Simulation summary

- electron-induced dipolar dissociation of gaseous SiFClI into F⁻ and SiClI⁺: ωB97M-V//ωB97X-D3(BJ) (remark: not checked against measurements) thermodynamic energy threshold E_thr at 0 K 10.34 eV
- gas-phase dissociative ionization e⁻ + WO(OMe) → W(OMe) + O⁺ + 2 e⁻: ωB97M-V//ωB97X-D3(BJ) (remark: not checked against measurements; a ground state's spin is unsure) thermodynamic energy threshold E_thr at 0 K 21.26 eV
- gas-phase dissociative electron attachment e⁻ + SiMe3(OAc) → SiMe2(OAc) + CH3⁻: r2SCAN-D4//ωB97X-D3(BJ) (remark: not checked against measurements) thermodynamic energy threshold E_thr at 0 K 3.75 eV
- electron-impact production of Cl⁺ from gaseous GaCl with neutral Ga and 2 free electrons in the final state: ωB97M-V//ωB97X-D3(BJ) (remark: not checked against measurements) thermodynamic energy threshold E_thr at 0 K 17.74 eV
- gas-phase ion-pair formation e⁻ + Ti(vinyl)Cl3 → Ti(vinyl)Cl2⁺ + Cl⁻ + e⁻: B2GP-PLYP-D3(BJ)//ωB97X-D3(BJ) (remark: not checked against measurements) thermodynamic energy threshold E_thr at 0 K 8.36 eV
- the gas-phase dissociative ionization e⁻ + ZrCl4(NCMe) → ZrCl3(NCMe)⁺ + Cl + 2 e⁻, NCMe: acetonitrile: ωB97M-V//ωB97X-D3(BJ) (remark: not checked against measurements) thermodynamic energy threshold E_thr at 0 K 10.56 eV
- gas-phase dissociative ionization e⁻ + Ir(acac)(CO)2 → Ir(acac)(CO)⁺ + CO + 2 e⁻, acac: acetylacetonato: PBE0-D3(BJ)//ωB97X-D3(BJ) (remark: not checked against measurements) thermodynamic energy threshold E_thr at 0 K 10.53 eV
- dissociative electron capture by CF₃CF=CH₂ in the gas phase to give CF₃CCH₂⁻ and atomic fluorine, parent molecule: 2,3,3,3-tetrafluoropropene: CCSD(T)//ωB97X-D3(BJ) (remark: not checked against measurements) thermodynamic energy threshold E_thr at 0 K 3.34 eV